Simulation summary

trigonal As1 Ga1 In1 P1(11$\bar{2}$0) slab (space group P3m1, no. 156), 8.1 Å slab by PET-OMat-S (machine-learned potential) → E$_{surf}$ 0.48 J m-2
MoP2 (space group C2/m), (100) surface, 14.7 Å film by DFT (PBEsol) → E$_{surf}$ 1.73 J m-2
L12 LaTl$_{3}$(111) slab (space group Pm$\bar{3}$m, no. 221), 11.1 Å slab by PW91 (remark: doubtful: it includes the strain energy of another functional's geometry) → E$_{surf}$ 0.52 J m-2
wurtzite InN (space group P63mc), (10-10) surface, 6.2 Å film by DFT (PBEsol) → E$_{surf}$ 1.27 J m-2
orthorhombic Ge2 Mo1 Si2 W1(010) slab (space group Cmmm, no. 65), 16.2 Å slab by PET-MAD-S 1.6 (machine-learned potential) → E$_{surf}$ 1.58 J m-2
tetragonal Hf2 Si1(101) slab (space group I4/mcm, no. 140), 8.0 Å slab by DFT-LDA → E$_{surf}$ 2.49 J m-2
hexagonal P1 Ti1(11$\bar{2}$0) slab (space group P6$_{3}$/mmc, no. 194), 5.2 Å slab by DFT (PBEsol) → E$_{surf}$ 1.96 J m-2
orthorhombic Nb1 O4 Ti1(100) slab (space group Cmmm, no. 65), 13.1 Å slab by DFT-LDA → E$_{surf}$ 0.95 J m-2
hexagonal Mo1 N2 V1(11$\bar{2}$0) slab (space group P$\bar{6}$m2, no. 187), 5.6 Å slab by DFT (PBE) → E$_{surf}$ 2.50 J m-2
rocksalt SnSe(001) slab, 6.0 Å slab by LAK (remark: doubtful: it includes the strain energy of another functional's geometry) → E$_{surf}$ 0.01 J m-2
L12 Zr$_{3}$Al(111) slab, 5.1 Å slab by r2SCAN meta-GGA (remark: doubtful: it includes the strain energy of another functional's geometry) → E$_{surf}$ 1.79 J m-2
monoclinic Ge1 N4 Si2(010) slab (space group P2$_{1}$/m, no. 11), 4.4 Å slab by PET-MAD-S 1.6 (machine-learned potential) → E$_{surf}$ 2.84 J m-2
monoclinic Al1 As3 In4 P2(100) slab (space group C2, no. 5), 4.7 Å slab by DFT (PBEsol) → E$_{surf}$ 0.94 J m-2
HfSnO4 (space group Cmmm), (100) surface, 6.8 Å film by MS2 (remark: doubtful: it includes the strain energy of another functional's geometry) → E$_{surf}$ 0.98 J m-2
anatase IrO$_{2}$(001) slab, 9.6 Å slab by MACE-MPA-0 (machine-learned potential) → E$_{surf}$ 1.36 J m-2
orthorhombic TiNiSi(001) slab, 14.1 Å slab by MACE-MPA-0 (machine-learned potential) → E$_{surf}$ 2.47 J m-2
monoclinic As4 K1 Rb1 Re4(010) slab (space group C2/m, no. 12), 5.9 Å slab by PET-OMat-S (machine-learned potential) → E$_{surf}$ 1.29 J m-2
trigonal Au3 Mg2(0001) slab (space group P$\bar{3}$m1, no. 164), 11.2 Å slab by DFT (PBEsol) → E$_{surf}$ 0.78 J m-2
cubic Nb(110) slab (space group Im$\bar{3}$m, no. 229), 4.6 Å slab by DFT (PBEsol) → E$_{surf}$ 2.35 J m-2; vs measured: Nb (Im-3m): mean surface energy 2.1 J/m² (high temperature, printed temperature unit doubtful)
orthorhombic Bi2 Se3(100) slab (space group Pnma, no. 62), 5.8 Å slab by WC (remark: doubtful: it includes the strain energy of another functional's geometry) → E$_{surf}$ 0.14 J m-2
tetragonal Ga1 Na1 Se2(101) slab (space group I4/mcm, no. 140), 4.9 Å slab by PET-MAD-S 1.6 (machine-learned potential) → E$_{surf}$ 0.22 J m-2
orthorhombic Si1 Ti1(100) slab (space group Cmmm, no. 65), 7.3 Å slab by DFT (PBE) → E$_{surf}$ 1.57 J m-2
cubic Ba2 O6 Ta1 Y1(110) slab (space group Fm$\bar{3}$m, no. 225), 6.0 Å slab by DFT (PBEsol) → E$_{surf}$ 1.31 J m-2
CoNiGeSi (space group Pmc21), (010) surface, 17.5 Å film by revPBE (remark: doubtful: it includes the strain energy of another functional's geometry) → E$_{surf}$ 1.87 J m-2
orthorhombic N2 O1 Si2(010) slab (space group Cmc2$_{1}$, no. 36), 11.1 Å slab by PET-OMat-S+D3(BJ) (machine-learned potential) → E$_{surf}$ 2.32 J m-2
bct In(001) slab, 9.1 Å slab by optB88-vdW → E$_{surf}$ 0.51 J m-2; vs measured: In (I4/mmm): mean surface energy 0.6 J/m²
cubic Ni1 Si2(110) slab (space group Fm$\bar{3}$m, no. 225), 9.6 Å slab by DFT (PBE) → E$_{surf}$ 1.14 J m-2
rhombohedral ordered Hg$_{0.5}$Zn$_{0.5}$Se(11$\bar{2}$0) slab (space group R3m, no. 160), 8.5 Å slab by PBE+D3(BJ) (remark: doubtful: it includes the strain energy of another functional's geometry) → E$_{surf}$ 0.35 J m-2
rhombohedral K1 S1 Sc1 Te1(11$\bar{2}$0) slab (space group R3m, no. 160), 6.1 Å slab by DFT (PBE) → E$_{surf}$ 0.43 J m-2
NiWO4 (space group P2/c), (001) surface, 7.4 Å film by DFT (PBEsol) → E$_{surf}$ 1.39 J m-2
FeSi-type RuSi (space group P213), (001) surface, 11.8 Å film by DFT (PBEsol) (remark: doubtful: it includes the strain energy of another functional's geometry) → E$_{surf}$ 2.43 J m-2
monoclinic ordered Hg$_{0.25}$Zn$_{0.75}$S(010) slab (space group Cm, no. 8), 5.8 Å slab by PBEsol+D3(BJ) (remark: doubtful: it includes the strain energy of another functional's geometry) → E$_{surf}$ 0.74 J m-2